Computed values

## Sr3AlAs3 (space group Pnma)
r2SCAN results
r²SCAN bandgap excluding SOC: 0.94 eV